First-principles data

hexagonal BaSrPt2 (#187); DFT-r2SCAN; atomic volume 29 Å^3/atom
tetragonal BaY2MnS5 (#140); DFT-r2SCAN; atomic volume 23 Å^3/atom
orthorhombic Rh5PtGa6 (#71); DFT-r2SCAN; atomic volume 14 Å^3/atom
triclinic NiCr5S8 (#2); DFT-r2SCAN; atomic volume 17 Å^3/atom